First-principles data

Q: What does r²SCAN+U give for RbU(PO4)2 [P-3m1]?
A: The average Rb Bader charge is 0.92 e, the average U Bader charge is 3.05 e, the average P Bader charge is 3.87 e and the average O Bader charge is -1.46 e.

Q: What does r2SCAN meta-GGA give for BaTa(PO4)2 [C2/m]?
A: The average Ba Bader charge is 1.72 e, the average Ta Bader charge is 2.72 e, the average P Bader charge is 3.89 e and the average O Bader charge is -1.53 e.

Task: estimate the r2SCAN meta-GGA result for Ti2Ni3PdAl2 [P-4m2].
Answer: average Ti Bader charge 1.44 e, average Ni Bader charge -1.36 e, average Pd Bader charge -1.84 e and average Al Bader charge 1.52 e

Task: estimate the r2SCAN meta-GGA result for BaI2F8 [I-4].
Answer: average Ba Bader charge 1.79 e, average I Bader charge 1.93 e and average F Bader charge -0.71 e

Q: What does r²SCAN+rVV10 give for C8H12F6N4O6S2Zn [P-1]?
A: The average F Bader charge is -0.67 e.

Q: What does r2SCAN meta-GGA give for AgAlSeS [I2_12_12_1]?
A: The average Ag Bader charge is 0.40 e, the average Al Bader charge is 2.29 e, the average Se Bader charge is -1.30 e and the average S Bader charge is -1.40 e.

Q: What does r2SCAN meta-GGA give for Co2PdSn4 [R-3m]?
A: The average Co Bader charge is -0.44 e, the average Pd Bader charge is -0.65 e and the average Sn Bader charge is 0.38 e.

Q: What does r2SCAN meta-GGA give for CaAg2Zn4 [I4/mmm]?
A: The average Ca Bader charge is 1.36 e, the average Ag Bader charge is -0.37 e and the average Zn Bader charge is -0.15 e.